First-principles data

We ran ωB97X-D3(BJ) on gaseous RuCpEt(CO)⁺ (doublet, cation of: carbonyl(cyclopentadienyl)(ethyl)ruthenium) and found that its spin population (Hirshfeld) of the ethyl fragment is 0.08 and its integrated spin density on the CO ligand (Hirshfeld partitioning) is 0.07.